an intermediate of the gas-phase ligand exchange MnCp2 + AlH3 → MnHCp + AlH2Cp, sextet, with both the old and the new bonds / ωB97X-D3(BJ) / Mn-Al distance (additional bond between the two reactants): 3.04 Å / Mn-Al Mayer bond order (additional bond between the two reactants): 0.21 / total Hirshfeld charge on the first reactant's atoms: 0.17 e / net spin population on the first reactant's atoms: 4.91